DFT results

crystal & system & method & remark & result \\
\hline
sp²-hybridized amorphous BN & reaction B-N + HF → B-F + H-N of one molecule with one B-N bond, product structure, from one representative bond of length 1.44 Å between the attacked B (bound to 3 N) and the departing N (bound to 3 B, at 104° and 120° to the bond) & r²SCAN+rVV10 & the glass is a bond-switching model; the molecule falls apart with no barrier & d(B–N) between the attacked and leaving atoms 2.92 angstrom; separation between the B under attack and the incoming molecule's F 1.34 angstrom; d(F_molecule–H_transferred) 2.26 angstrom; N(leaving)–H(transferred) distance 1.02 angstrom \\
amorphous SiBCN with 8 at.% H (Si28B24N54C8H10 model) & reaction B-N + H2 → B-H + H-N of one molecule with one B-N bond, at one 1.46 Å bond picked for a low transition state, with the attacked B bonded to 1 N and 2 C, and the leaving N to 1 B and 2 Si at angles of 98° and 130° to the bond, with the molecule beside it, before it reacts & r²SCAN+rVV10 & the glass is a bond-switching model & d(B–N) between the attacked and leaving atoms 1.46 angstrom; B···H separation of the attacked centre and the guest molecule's attacking atom 4.95 angstrom; d(H_attacking–H_transferred) 0.75 angstrom; N(leaving)–H(transferred) distance 3.97 angstrom \\